Simulation summary

r²SCAN predicts that the recoil ejection of SiCl from the surface of Si0.5Ge0.5(100)-(2×1):Cl surface with one Cl bonded to each dimer atom (kick along the outward normal to the group SiCl as a whole, which has 1 Si-Si and 2 Si-Ge bonds to the surface and whose Si lies 2.05 Å below the highest atom, 1.22 nm² cell at 0 K) has a length of its Si-Si bond to the surface (before the kick) of 2.35 Å, a mean length of its Si-Ge bonds to the surface (before the kick) of 2.42 Å, a Si-Cl bond length within the group (before the kick) of 2.04 Å and a total Bader charge of the group before recoil of 0.17 e.
r²SCAN gives an O atom (bonded to 4 Zn; 3.29 Å from the defect) at an O vacancy holding one H (charge +1; as H on metal; the missing O was bonded to 1 In, 1 Ga and 1 Zn; nearest metals Ga at 1.8 Å, Zn at 2.0 Å, In at 2.5 Å, Zn at 3.3 Å and In at 3.8 Å) in amorphous InGaZnO_x (In/Ga/Zn molar ratio 5/1/6) (remark: such values missed their lab check; a learned potential made the glass) a ¹⁷O quadrupolar coupling constant C_Q of 2.39 MHz and an EFG asymmetry parameter η of 0.76.
r²SCAN on r²SCAN+rVV10 geometries predicts that reacted F2 (split into 2 × F (on Rh)) on pristine Rh(111) (θ = 1.01 nm⁻²) (remark: other products may be lower) has a work function after adsorption of 5.50 eV.
r²SCAN gives the V_O–P_Si center in zircon-type HfSiO4 (most stable configuration of each charge state) (remark: not checked against measurements) a transition level (+1/−1) above Ev of 4.89 eV, a pressure coefficient of the (+1/-1) transition level relative to the valence band maximum of 16 meV/GPa and a pressure derivative of the (+1/-1) level depth below the conduction-band minimum of 8 meV/GPa.